Computed values

[r²SCAN+rVV10] clean hexagonal La2O3(0001) after uptake of 0.8 HF/nm², 1.20 nm² surface cell (remark: a rebuilt layer, which a real surface needn't reach; from a provisional projection): mean H-O ICOHP (added H bonded to 1 O) = -9.46 eV, mean H-O bond order ICOBI (added H bonded to 1 O) = 0.84
[rev-vdW-DF2 on r²SCAN+rVV10 geometries] WO3 with an amorphous structure, reaction W-O + NH3 → W-NH2 + H-O of one molecule with one W-O bond, one site chosen for a low-lying TS, d(W–O) = 1.94 Å, ∠W–O–W = 105°, 5 O on the attacked W, 2 W on the leaving O (remark: the same calculation in r2SCAN+rVV10 missed its lab check on reaction energies; a learned potential made the glass; other bonds change too; its cells are open ones, with large voids; the search is unsure in glasses with a metal; counted from a lower form of the glass): reaction energy (from the free gas and the empty glass, negative if favourable) = -0.63 eV
[HSE06 on r²SCAN geometries] amorphous In-Zn mixed oxide with a molar In-to-Zn ratio of 5:1, O atom (bonded to 2 In and 1 Zn; 2.84 Å from the defect) at interstitial H (charge +1; as a hydroxyl; nearest metals In at 2.6 Å, In at 2.6 Å, In at 2.6 Å, In at 2.8 Å and In at 3.4 Å) (remark: such values missed their lab check; a learned potential made the glass): quadrupole coupling C_Q of ¹⁷O = 5.44 MHz
[ωB97M-V//ωB97X-D3(BJ)] gas-phase dissociation TeH(OtBu) → TeH + OtBu (remark: not checked against measurements): bond dissociation energy at 0 K = 2.03 eV
[HSE06 (partly with r²SCAN force constants) + T-matrix and Boltzmann transport] O1 Zn1, C-on-O substitution (C_O), orientational average, spin-1/2 defects of charge +3 at 1×10²⁰ cm⁻³, off-site C in a vacancy-interstitial-type geometry, free-carrier scattering omitted (remark: the same calculation in r2SCAN missed its lab check on dopants that give free carriers; the defect's scattering is probably a little low; leaves out scattering by the defect's spin or reorientation; rough, as an atom is too loosely held to be harmonic): lattice thermal conductivity at 200 K = 16.5 W/(m K), lattice thermal conductivity at 400 K = 12.0 W/(m K), lattice thermal conductivity at 600 K = 9.31 W/(m K)
[r²SCAN with half a core hole] non-crystalline In–Ga–Zn oxide with [In]:[Ga]:[Zn] = 10:1:1, O atom (neighbours Ga at 1.86 Å (which has 4 O), In at 2.03 Å (5 O), In at 2.10 Å (6 O)), defect-free, melt-quenched sample 7, broadened by 1 eV, energy scale aligned to the experimental peak of ZnO (remark: not checked against measurements; a learned potential made the glass): peak cross-section of the O K-edge absorption (1st of 2 peaks) = 0.79 Mb, peak cross-section of the O K-edge absorption (2nd of 2 peaks) = 1.38 Mb
[ωB97M-V/SMD//B3LYP-D4] Si-C oxidation in Si(OSiH3)(OH)2-CH3 (carbon-doped oxide low-k cluster model) by H2O2 with F⁻, aqueous, microsolvated by 3 additional waters, 1 M etchant with its components preassociated, oxidation via a stepwise route (remark: this method missed its lab check): Gibbs energy barrier at 25 °C (largest rise from the reactants or any minimum reached first) = 159.4 kJ/mol, log10 of the Eyring rate per bond in s⁻¹ (25 °C, 1 mol/L of preassociated etchant) = -15.1
[LC-ωPBE-D3(BJ)/SMD//B3LYP-D4] aqueous Si-Ge scission with HF as the etching species (SiH(GeH3)F-GeH3 cluster for SiGe), microsolvated by 3 extra waters, 1 mol/L etchant, associative route (remark: this method missed its lab check; ωB97M-V's barriers for Ge and SiGe are far above those from measured etch rates): Gibbs energy barrier at 25 °C (largest rise from the reactants or any minimum reached first) = 89.4 kJ/mol, log10 of the Eyring rate per bond in s⁻¹ (25 °C, 1 mol/L of etchant) = -2.9
[TASK] (N_O + H) near the a-SiO2/a-InGaZnO4 interface (model 2), 6.4 Å into the a-InGaZnO4 from interface 1 (remark: one site in one model; one charge is only metastable; the glass itself may hold the carrier; the same calculation in HSE06 missed its lab check): transition level above valence band of amorphous InGaZnO4 (+2/+1) = -0.40 eV
[r²SCAN+rVV10] Mo(110) with O occupying threefold hollows at half-monolayer coverage, (2×1), band of the symmetric C-H stretch of CH3 bonded to Si (3 modes per cell) at the reacting site after the step SiMe3(NMe2) → SiMe3* + NMe2*, cell area 1.1 nm² (remark: the product may have lower forms): mean length of the stretching bonds = 1.095 Å, Cartesian force constant between the bond's two atoms (along the bond) = 30.0 eV/Å²
[r²SCAN] β-Si3N4, C–B defect pair (C_Si–B_Si), total magnetization (μB): 1 for q = 0, 0 for q = -1, metastable minimum for q = 0 (remark: the pair isn't bound at some charges; this method missed its lab check): transition level above valence band (0/-1) = 0.38 eV, transition level below conduction band (0/-1) = 4.60 eV
[r²SCAN+rVV10] bare surface of noncrystalline Al2O3, etch step COF2(g) → COF (on 1 Al and 1 O) + F (on 1 Al), with the surface's O-Al parted (COF2 breaking its C-F bond), 1.11 nm² surface cell (remark: one patch of a glass that a learned potential made; the saddle covers only a later part of the step; charges from the smooth valence density): Bader charge of the reacting O atom at the transition state = -1.38 e, Bader charge of the reacting Al atom at the transition state = 2.53 e, Bader charge of the reacting C atom at the transition state = 2.36 e, Bader charge of the reacting F atom at the transition state = -0.72 e